crystal  space group  system  functional  remark  surface energy σ [J m-2]
(10-10) Cu1 Mg1 P1 surface  P-62m, no. 189  film thickness 21.7 Å  optB86b-vdW  doubtful: it includes the strain energy of another functional's geometry  1.2